Calculated properties

We ran r2SCAN on an O atom (bonded to 1 In and 2 Ga; 3.89 Å from the defect) at an O vacancy holding one H (charge -1; as H on metal; the missing O was bonded to 1 In, 2 Ga and 1 Zn; nearest metals Ga at 1.5 Å, Zn at 1.7 Å, In at 2.4 Å, Ga at 2.5 Å and Ga at 2.9 Å) in amorphous InGaZnO4 (remark: not checked against measurements; a learned potential made the glass; it may ionize in a larger cell; metals trap two of the electrons, and in HSE06 such forms are almost never as stable as charge +1; without the cell's charged background, about 0.2 eV higher per unit of positive charge; with the core hole its sign may differ) and found that its initial-state contribution to the O 1s binding energy shift from the average over O atoms in the defect-free film is 0.45 eV and its initial-state O 1s core-level binding energy shift relative to the same atom in the defect-free structure is -0.07 eV.

We ran LAK with a full core hole on r2SCAN geometries on an O atom (neighbours In at 2.04 Å (which has 4 O), In at 2.05 Å (6 O), In at 2.10 Å (5 O)) in a-In–Ga–Zn–O with cation ratio In:Ga:Zn = 3:1:1 (defect-free, quenched sample 6, 1 eV broadening, energy scale calibrated to ZnO's measured peak) (remark: such values missed their lab check; a learned potential made the glass) and found that its rising-edge energy at 0.25 Mb in the O K-edge absorption spectrum is 531.70 eV, its E_centroid (O K-edge XAS, 528–548 eV) is 538.28 eV, its location of the 1st of 3 maxima in the O K-edge absorption cross-section is 533.3 eV, its hν at the 2nd of 3 O K-edge absorption maxima is 537.9 eV and its photon energy at the 3rd of 3 O K-edge absorption maxima is 546.5 eV.

We ran harmonic transition-state theory on optB88-vdW//rev-vdW-DF2 on the SiHCl3* → SiHCl2* + Cl* step on Ni-terminated δ-Ni2Si(100), indexed with b < a < c, at an Si precoverage of 13.4 nm⁻² (1.05 nm² cell) (remark: the same calculation in rev-vdW-DF2 missed its lab check on clean surfaces' barriers; the surface itself rearranges) and found that its base-10 logarithm of the per-site reverse rate constant in s⁻¹ at 300 °C and unit coverages is -3.6.

When a Re atom occupying a Hf lattice site (Re_Hf) in m-hafnium oxide is calculated with r2SCAN with HSE06 band edges (remark: spin-orbit coupling matters here, and is left out; less sure for a partly filled d or f shell; an unsure finite-size correction; the host's gap may be too narrow), the (-4/-5) thermodynamic transition level above the valence band edge is 4.95 eV and the (-4/-5) thermodynamic transition level below the conduction band edge is 0.73 eV.